DD-PBE0 on HSE06 geometries run on HfSiO4 (space group I41/amd), Si on Hf's site next to a vacancy of O, charge +1, spin 1/2, about Cs symmetry (remark: this charge is never the stable one) finished: total net spin on hafnium atoms = 0.07 electrons, total net spin on oxygen atoms = 0.33 electrons, total net spin on silicon atoms = 0.60 electrons